crystal & case & method & remark & result \\
\hline
the reaction CH3C(C)CCH2* + O* → CH3C(C)CCH* + OH* on Ru(0001) & - & harmonic transition-state theory on r2SCAN+rVV10//rev-vdW-DF2 & the same calculation in rev-vdW-DF2 missed its lab check on barriers & log10 of the forward reaction rate per site in s⁻¹ at unit coverages and 200 °C -1.7; log10 of the forward reaction rate per site in s⁻¹ at unit coverages and 300 °C 0.9; log10 of the forward reaction rate per site in s⁻¹ at unit coverages and 400 °C 2.8; log10 of the backward rate constant in site⁻¹ s⁻¹ at 300 °C and unit coverages 3.7 \\
reaction Mo((CH3)3CN)2(N(CH3)2)2* → Mo((CH3)3CN)2(CH3NCH2)(N(CH3)2)* + H* on Mo(110) precovered with 9.1 H per nm² & slab cell with a surface area of 1.75 nm² & harmonic transition-state theory on r2SCAN+rVV10//rev-vdW-DF2 & the same calculation in rev-vdW-DF2 missed its lab check on clean surfaces' barriers; may be too fast, as any rise to the separated fragments isn't counted & decadic logarithm of the forward rate coefficient in s⁻¹ at 200 °C 9.8; decadic logarithm of the forward rate coefficient in s⁻¹ at 300 °C 10.4; decadic logarithm of the forward rate coefficient in s⁻¹ at 400 °C 10.8; log10 γ (reaction probability per gas-phase collision with the surface, no blocking by the layer, 300 °C) 0.0 \\